## Ba2SrAl2Ge2 (No. 71)
r2SCAN meta-GGA results
remark: metallic, and in good metals electrons carry most of the heat
K/μ: 1.53
longitudinal speed of sound: 3.96 km/s
transverse elastic wave velocity vt: 2.34 km/s
mean sound speed: 2.59 km/s
Debye temperature: 246 K
minimum lattice thermal conductivity κ_min: 0.49 W/m-K

## ordered CrMnFeGe0.5Si0.5 (No. 115)
r2SCAN meta-GGA results
remark: metallic, and in good metals electrons carry most of the heat
K/μ: 2.02
longitudinal speed of sound: 5.10 km/s
transverse elastic wave velocity vt: 2.78 km/s
mean sound speed: 3.11 km/s
Debye temperature: 393 K
minimum lattice thermal conductivity κ_min: 1.1 W/m-K

## Y2ZrZn3 (No. 164)
r2SCAN meta-GGA results
remark: metallic, and in good metals electrons carry most of the heat
K/μ: 2.22
longitudinal speed of sound: 4.46 km/s
transverse elastic wave velocity vt: 2.37 km/s
mean sound speed: 2.65 km/s
Debye temperature: 285 K
minimum lattice thermal conductivity κ_min: 0.67 W/m-K

## SrLa3Se4 (No. 65)
r2SCAN+rVV10 results
remark: metallic, and in good metals electrons carry most of the heat
K/μ: 1.85
longitudinal speed of sound: 4.42 km/s
transverse elastic wave velocity vt: 2.48 km/s
mean sound speed: 2.76 km/s
Debye temperature: 269 K
minimum lattice thermal conductivity κ_min: 0.56 W/m-K

## CoSbTe (No. 10)
r2SCAN meta-GGA results
remark: metallic, and in good metals electrons carry most of the heat
K/μ: 1.46
longitudinal speed of sound: 4.74 km/s
transverse elastic wave velocity vt: 2.84 km/s
mean sound speed: 3.14 km/s
Debye temperature: 339 K
minimum lattice thermal conductivity κ_min: 0.76 W/m-K

## Zr5NiSb3 (No. 193)
r2SCAN meta-GGA results
remark: metallic, and in good metals electrons carry most of the heat
K/μ: 1.82
longitudinal speed of sound: 5.22 km/s
transverse elastic wave velocity vt: 2.94 km/s
mean sound speed: 3.27 km/s
Debye temperature: 355 K
minimum lattice thermal conductivity κ_min: 0.82 W/m-K

## YPt6Cu (P4/mmm)
r2SCAN meta-GGA results
remark: metallic, and in good metals electrons carry most of the heat
K/μ: 3.07
longitudinal speed of sound: 4.16 km/s
transverse elastic wave velocity vt: 1.98 km/s
mean sound speed: 2.23 km/s
Debye temperature: 264 K
minimum lattice thermal conductivity κ_min: 0.72 W/m-K

## HfPt6Zn5 (No. 65)
r2SCAN meta-GGA results
remark: metallic, and in good metals electrons carry most of the heat
K/μ: 2.68
longitudinal speed of sound: 4.33 km/s
transverse elastic wave velocity vt: 2.16 km/s
mean sound speed: 2.42 km/s
Debye temperature: 294 K
minimum lattice thermal conductivity κ_min: 0.80 W/m-K

## V2Mn3Al (No. 123)
r2SCAN meta-GGA results
remark: metallic, and in good metals electrons carry most of the heat
K/μ: 1.09
longitudinal speed of sound: 5.70 km/s
transverse elastic wave velocity vt: 3.66 km/s
mean sound speed: 4.02 km/s
Debye temperature: 499 K
minimum lattice thermal conductivity κ_min: 1.3 W/m-K

## germanium(II) sulfide (No. 87)
r2SCAN+rVV10 results
K/μ: 2.04
longitudinal speed of sound: 3.24 km/s
transverse elastic wave velocity vt: 1.76 km/s
mean sound speed: 1.97 km/s
Debye temperature: 201 K
minimum lattice thermal conductivity κ_min: 0.45 W/m-K

## VMoF6 (No. 148)
r2SCAN+U results
K/μ: 1.08
longitudinal speed of sound: 4.08 km/s
transverse elastic wave velocity vt: 2.63 km/s
mean sound speed: 2.88 km/s
Debye temperature: 363 K
minimum lattice thermal conductivity κ_min: 0.93 W/m-K

## ScMg2Ag3 (P4/mmm)
r2SCAN meta-GGA results
remark: metallic, and in good metals electrons carry most of the heat
K/μ: 3.10
longitudinal speed of sound: 4.12 km/s
transverse elastic wave velocity vt: 1.96 km/s
mean sound speed: 2.20 km/s
Debye temperature: 247 K
minimum lattice thermal conductivity κ_min: 0.63 W/m-K

## CoNi2RhIr (P21/m)
r2SCAN meta-GGA results
remark: metallic, and in good metals electrons carry most of the heat
K/μ: 2.11
longitudinal speed of sound: 5.52 km/s
transverse elastic wave velocity vt: 2.98 km/s
mean sound speed: 3.32 km/s
Debye temperature: 430 K
minimum lattice thermal conductivity κ_min: 1.2 W/m-K

## Cr2As3 (No. 12)
r2SCAN meta-GGA results
remark: metallic, and in good metals electrons carry most of the heat
K/μ: 1.39
longitudinal speed of sound: 5.12 km/s
transverse elastic wave velocity vt: 3.10 km/s
mean sound speed: 3.43 km/s
Debye temperature: 395 K
minimum lattice thermal conductivity κ_min: 0.94 W/m-K

## Sc4Co2NiGa (No. 166)
r2SCAN meta-GGA results
remark: metallic, and in good metals electrons carry most of the heat
K/μ: 1.54
longitudinal speed of sound: 5.86 km/s
transverse elastic wave velocity vt: 3.46 km/s
mean sound speed: 3.83 km/s
Debye temperature: 447 K
minimum lattice thermal conductivity κ_min: 1.1 W/m-K

## NaMn2H2Si3BO11 (No. 2)
r2SCAN+U results
K/μ: 1.82
longitudinal speed of sound: 6.78 km/s
transverse elastic wave velocity vt: 3.82 km/s
mean sound speed: 4.25 km/s
Debye temperature: 576 K
minimum lattice thermal conductivity κ_min: 1.7 W/m-K